MoSTe [No. 164], Bi on the Te site (BiTe), 1 in 8
functional: DFT-r2SCAN
remark: doubtful: it includes the strain energy of another functional's geometry
substitution energy: 1.11 eV